When La2Co2Si (R-3m) is calculated with LDA, the DOS near EF (about ±0.4 eV) is 1.079 states/eV per atom.

We ran rVV10 on a sheet of TiSnPtS6 (R3) (2-layer stack) and found that its cleaving energy is 0.40 J m⁻².

When substitutional Mn on the Ni site (Mn_Ni) (site 4 of 4) in Ru4IrNi2 (P3m1) (doped with 6.25% manganese) is calculated with GGA-PBEsol, the cell parameter a is 2.668 angstrom, the lattice parameter c is 28.97 angstrom, the avg. dopant–NN distance (12 neighbors) is 2.602 angstrom and the ΔV/V (per-atom volumes) is 0.105 %.

We ran GGA-PBEsol on In5Sn2 (C2/m) (remark: doubtful) and found that its DOS near EF (about ±0.2 eV) is 0.444 states/eV per atom.

When the (100) surface plane of YZnRhGe2 (I-4m2) (thickness t = 6.0 Å) is calculated with LDA, the calculated band gap Eg is 0.00 eV.

We ran r2SCAN+rVV10+SOC on the (100) surface plane of Ca2In3 (Fdd2) (thickness t = 8.1 Å) and found that its workfunction is 3.46 eV.

We ran r²SCAN on a neutral Hf vacancy in HfIn2 (P4/mmm) (24-atom cell) and found that its DOS near EF (about ±0.4 eV) is 0.685 states/eV per atom.

When substitutional Re on the W site (Re_W) in WAlO4 (Cmmm) (1 in every 4 substituted) is calculated with AM05 (remark: doubtful: it includes the strain energy of another functional's geometry), the ΔE_sub is 1.35 eV.

We ran LDA on YHf2Rh3 (P4/mmm) and found that its calculated band gap Eg is 0.00 eV.

We ran GGA-PBEsol on a neutral vacancy on the Pt sublattice (V_Pt) (site 1 of 3) in Y2Pt4Al3Ge (P-4m2) (30-atom supercell) and found that its DOS near EF (about ±0.4 eV) is 0.482 states/eV per atom.

When Ag2HgSe2 (P-1) is calculated with HSE, the calculated largest energy gap near the Fermi level is 1.478 eV and the calculated E_LUMO − E_HOMO is 1.478 eV.

We ran GGA-PBEsol on substitutional Pt on the Ag site (Pt_Ag) (site 1 of 3) in Sc6IrAg5 (Immm) (1 in every 10 substituted) and found that its DOS near EF (about ±0.4 eV) is 0.787 states/eV per atom.

When the (11-20) surface plane of CaAuAs (P-6m2) (thickness t = 6.5 Å) is calculated with r2SCAN+rVV10+SOC (remark: doubtful), the workfunction is 3.85 eV.

When ordered InGa0.5Al0.5O3 (R-3) is calculated with MS0, the mh* (harmonic average over directions) is 1.473 m_0.

We ran r²SCAN on the (10-10) surface plane of Ni2Cu7 (P-31m) (thickness t = 11.2 Å) and found that its surface energy per unit area is 2.12 J m⁻².

When MoCr (Pm-3m) is calculated with HSE, the calculated band gap Eg is 0.00 eV.

When Hf2Zr6SiCN4 (C2) is calculated with GGA-PBEsol, the DOS near EF (about ±0.4 eV) is 0.518 states/eV per atom and the E_mix (ref. HfZr3CN2 and HfZr3SiN2, both Imm2) is -3.727 meV/atom.

We ran r²SCAN on substitutional Co on the Ru site (Co_Ru) (next to 4 Al and 4 Ti) in Ti2Ru3IrAl2 (P4/mmm) (1 in every 12 substituted) and found that its cell parameter a is 3.023 angstrom, its lattice parameter c is 12.06 angstrom, its avg. dopant–NN distance (8 neighbors) is 2.589 angstrom and its ΔV/V (per-atom volumes) is -0.690 %.

When the (010) surface plane of HfZr2Rh3 (Immm) (thickness t = 8.7 Å) is calculated with r²SCAN, the average nearest-neighbor distance is 2.654 angstrom, the slab thickness d between the centres of the outermost atoms is 6.485 angstrom and the minimum atomic pair distance r_min is 2.629 angstrom.

We ran HSE on the (001) surface plane of Ba2Mg2Ga (C2/c) (thickness t = 11.2 Å) and found that its workfunction is 2.71 eV.

When substitutional Zn on the Ga site (Zn_Ga) in SrIrGaO6 (P312) (1 in every 6 substituted) is calculated with HSE, the ΔE_sub is 3.24 eV.

We ran HSE on ScInF4 (P-1) and found that its cell parameter a is 5.323 angstrom, its b is 5.822 angstrom and its lattice parameter c is 7.336 angstrom.

We ran r²SCAN on substitutional B on the N site (B_N) in CaCo2Si2N (I4/mmm) (1 in every 5 substituted) and found that its cell parameter a is 3.728 angstrom, its lattice parameter c is 11.85 angstrom, its avg. dopant–NN distance (2 neighbors) is 1.862 angstrom and its ΔV/V (per-atom volumes) is 1.694 %.

We ran r2SCAN+SOC on HfZr2 (P6/mmm) and found that its DOS near EF (about ±0.4 eV) is 0.816 states/eV per atom.